Computed values

Crystal, Symmetry, System, Functional, Remark, "E − E(Cm order, 48% unlike pairs) [meV per atom]"
monoclinic As7Ga5In2, #8, "Cm ordered phase, 38% dissimilar pairs", MS2, doubtful: it includes the strain energy of another functional's geometry, 2.674
monoclinic In2SeTe, #8, "Cm ordered phase, 41% dissimilar pairs", MACE-MPA-0+D3(BJ) (machine-learned potential), -, 0.589